AlGa6P3As4 (Cm, monoclinic), Cd substituting for Ga (site 3 of 6), 1 in 18; PBEsol; substitutional energy: 1.22 eV
Mg3Ir2PtIn3 (P-62m), (10-10) surface, 13.2 Å film; HSE06; calculated energy gap: 0.00 eV